Calculated properties

At the r2SCAN+rVV10 level, La₄Bi₂AsTe (P2/m) shows a stiffness coefficient c44 of 50.3 GPa, a stiffness coefficient c55 of 50.2 GPa, a stiffness coefficient c66 of 36.1 GPa, a stiffness coefficient c15 of -21.1 GPa, a stiffness coefficient c25 of 20.7 GPa and a stiffness coefficient c35 of 0.2 GPa. According to r2SCAN+rVV10, CsK₂O (P-1) has a stiffness coefficient c45 of -0.1 GPa, a stiffness coefficient c46 of 0.1 GPa and a stiffness coefficient c56 of 0.0 GPa. At the r2SCAN+rVV10 level, C5H9Cl5MoNO2 (P21) shows a stiffness coefficient c11 of 23.1 GPa, a stiffness coefficient c12 of 9.5 GPa, a stiffness coefficient c13 of 10.9 GPa, a stiffness coefficient c22 of 17.8 GPa, a stiffness coefficient c23 of 7.0 GPa and a stiffness coefficient c33 of 29.0 GPa. According to r2SCAN+rVV10, C₁₀H₁₂N₂O₂ (P-1) has a stiffness coefficient c44 of 6.1 GPa, a stiffness coefficient c55 of 9.3 GPa, a stiffness coefficient c66 of 11.5 GPa, a stiffness coefficient c14 of -0.6 GPa, a stiffness coefficient c15 of 0.8 GPa and a stiffness coefficient c16 of -6.9 GPa. According to DFT (r2SCAN), SrCa₃La₂Sb₂O₁₂ (P1) has a stiffness coefficient c24 of -2.1 GPa, a stiffness coefficient c25 of -12.1 GPa, a stiffness coefficient c26 of 2.6 GPa, a stiffness coefficient c34 of -2.9 GPa, a stiffness coefficient c35 of 15.4 GPa and a stiffness coefficient c36 of 0.0 GPa. According to r2SCAN+rVV10, KSeH (R3m) has a stiffness coefficient c11 of 28.5 GPa, a stiffness coefficient c12 of 13.3 GPa, a stiffness coefficient c13 of 10.6 GPa, a stiffness coefficient c33 of 19.1 GPa, a stiffness coefficient c44 of 11.9 GPa and a stiffness coefficient c14 of -7.2 GPa. According to DFT (r2SCAN), PbSb2O6-type SrSb2O6 (P-31m) has a stiffness coefficient c11 of 240 GPa, a stiffness coefficient c12 of 111 GPa, a stiffness coefficient c13 of 53.3 GPa, a stiffness coefficient c33 of 107 GPa, a stiffness coefficient c44 of 41.8 GPa and a stiffness coefficient c15 of 15.5 GPa. At the DFT (r2SCAN) level, pre-perovskite lead(II) titanate shows a stiffness coefficient c11 of 91.0 GPa, a stiffness coefficient c12 of 30.6 GPa, a stiffness coefficient c13 of 55.0 GPa, a stiffness coefficient c33 of 210 GPa, a stiffness coefficient c44 of 45.9 GPa and a stiffness coefficient c66 of 42.4 GPa. According to DFT (r2SCAN), CuNiMn₄Se₈ (F-43m) has a stiffness coefficient c11 of 91.2 GPa, a stiffness coefficient c12 of 58.1 GPa and a stiffness coefficient c44 of 31.4 GPa. According to r2SCAN+rVV10, CsPrS₂ (P6₃/mmc) has a stiffness coefficient c11 of 76.4 GPa, a stiffness coefficient c12 of 27.7 GPa, a stiffness coefficient c13 of 25.3 GPa, a stiffness coefficient c33 of 77.4 GPa and a stiffness coefficient c44 of 23.6 GPa. According to DFT (r2SCAN), Sr₂Bi₂O₇ (Imma) has a stiffness coefficient c44 of 71.8 GPa, a stiffness coefficient c55 of 53.7 GPa and a stiffness coefficient c66 of 77.0 GPa. According to r2SCAN+U+rVV10, W₂O₂Te₃Se₄Cl₈ (Cc) has a stiffness coefficient c46 of -2.4 GPa. At the DFT (r2SCAN) level, Mg3NiPd2 (P4/mmm) shows a stiffness coefficient c11 of 123 GPa, a stiffness coefficient c12 of 79.8 GPa, a stiffness coefficient c13 of 99.0 GPa, a stiffness coefficient c33 of 112 GPa, a stiffness coefficient c44 of 69.6 GPa and a stiffness coefficient c66 of 61.2 GPa. At the DFT (r2SCAN) level, Ca3Co4Si4 (I-43m) shows a stiffness coefficient c11 of 206 GPa, a stiffness coefficient c12 of 67.4 GPa and a stiffness coefficient c44 of 58.3 GPa. At the DFT (r2SCAN) level, Ca5AgGa2 (I4/mcm) shows a stiffness coefficient c11 of 46.1 GPa, a stiffness coefficient c12 of 18.6 GPa, a stiffness coefficient c13 of 29.3 GPa, a stiffness coefficient c33 of 31.5 GPa, a stiffness coefficient c44 of 15.6 GPa and a stiffness coefficient c66 of 25.1 GPa. According to DFT (r2SCAN), SrAgAl₂Si (Imm2) has a stiffness coefficient c44 of 55.6 GPa, a stiffness coefficient c55 of 59.2 GPa and a stiffness coefficient c66 of 39.2 GPa. At the r2SCAN+rVV10 level, CrTi₂Te₆ (C2/m) shows a stiffness coefficient c46 of 9.0 GPa. At the DFT (r2SCAN) level, La₂TiIr₃Si₄ (P-4m2) shows a stiffness coefficient c11 of 193 GPa, a stiffness coefficient c12 of 138 GPa, a stiffness coefficient c13 of 124 GPa, a stiffness coefficient c33 of 217 GPa, a stiffness coefficient c44 of 52.2 GPa and a stiffness coefficient c66 of 36.2 GPa. According to r2SCAN+rVV10, C₂₆H₃₄Ag₂N₁₀O₆ (P-1) has a stiffness coefficient c44 of 4.0 GPa, a stiffness coefficient c55 of 5.8 GPa, a stiffness coefficient c66 of 10.3 GPa, a stiffness coefficient c14 of 0.4 GPa, a stiffness coefficient c15 of -10.7 GPa and a stiffness coefficient c16 of -1.9 GPa. At the r2SCAN+U level, HoCu3Mn4O12 (Im-3) shows a stiffness coefficient c11 of 360 GPa, a stiffness coefficient c12 of 154 GPa and a stiffness coefficient c44 of 113 GPa. At the DFT (r2SCAN) level, La₂IrGe₂ (C2/m) shows a stiffness coefficient c44 of 33.6 GPa, a stiffness coefficient c55 of 24.5 GPa, a stiffness coefficient c66 of 33.1 GPa, a stiffness coefficient c15 of -2.7 GPa, a stiffness coefficient c25 of 12.9 GPa and a stiffness coefficient c35 of 14.0 GPa. According to DFT (r2SCAN), Pd₂ZnAl₈ (C2/m) has a stiffness coefficient c46 of -8.5 GPa. At the r2SCAN+U level, Ca2CrSbO6 (P21/m) shows a stiffness coefficient c44 of 111 GPa, a stiffness coefficient c55 of 101 GPa, a stiffness coefficient c66 of 94.4 GPa, a stiffness coefficient c15 of 2.4 GPa, a stiffness coefficient c25 of -2.9 GPa and a stiffness coefficient c35 of -0.7 GPa. At the r2SCAN+rVV10 level, Bi₁₆Te₃ (R-3m) shows a stiffness coefficient c11 of 76.6 GPa, a stiffness coefficient c12 of 26.0 GPa, a stiffness coefficient c13 of 25.4 GPa, a stiffness coefficient c33 of 37.3 GPa, a stiffness coefficient c44 of 22.2 GPa and a stiffness coefficient c14 of 12.8 GPa. At the r2SCAN+U level, Ni₂FeGeO₆ (P1) shows a stiffness coefficient c24 of 11.0 GPa, a stiffness coefficient c25 of -19.6 GPa, a stiffness coefficient c26 of -1.6 GPa, a stiffness coefficient c34 of 10.0 GPa, a stiffness coefficient c35 of -6.5 GPa and a stiffness coefficient c36 of 1.6 GPa. According to DFT (r2SCAN), La₄Pd₃Ga (Pmm2) has a stiffness coefficient c44 of 24.7 GPa, a stiffness coefficient c55 of 9.9 GPa and a stiffness coefficient c66 of 23.2 GPa. At the DFT (r2SCAN) level, Y6RhAg5 (Cmmm) shows a stiffness coefficient c44 of 32.2 GPa, a stiffness coefficient c55 of 31.0 GPa and a stiffness coefficient c66 of 26.3 GPa. According to DFT (r2SCAN), Ba2LaPd9 (R-3m) has a stiffness coefficient c11 of 156 GPa, a stiffness coefficient c12 of 97.9 GPa, a stiffness coefficient c13 of 67.3 GPa, a stiffness coefficient c33 of 152 GPa, a stiffness coefficient c44 of 29.4 GPa and a stiffness coefficient c14 of 5.1 GPa. According to DFT (r2SCAN), Sr₂TiO(AsO₄)₂ (Cc) has a stiffness coefficient c11 of 187 GPa, a stiffness coefficient c12 of 57.5 GPa, a stiffness coefficient c13 of 72.1 GPa, a stiffness coefficient c22 of 193 GPa, a stiffness coefficient c23 of 60.3 GPa and a stiffness coefficient c33 of 116 GPa. According to DFT (r2SCAN), Y₃Cu₂Sn₄ (C2/m) has a stiffness coefficient c11 of 106 GPa, a stiffness coefficient c12 of 73.4 GPa, a stiffness coefficient c13 of 36.0 GPa, a stiffness coefficient c22 of 141 GPa, a stiffness coefficient c23 of 39.7 GPa and a stiffness coefficient c33 of 162 GPa. According to DFT (r2SCAN), PuOsB₄ (Cmmm) has a stiffness coefficient c11 of 540 GPa, a stiffness coefficient c12 of 95.5 GPa, a stiffness coefficient c13 of 122 GPa, a stiffness coefficient c22 of 525 GPa, a stiffness coefficient c23 of 128 GPa and a stiffness coefficient c33 of 447 GPa. According to r2SCAN+rVV10, Se2S (P1) has a stiffness coefficient c45 of 0.0 GPa, a stiffness coefficient c46 of 0.1 GPa and a stiffness coefficient c56 of -0.1 GPa.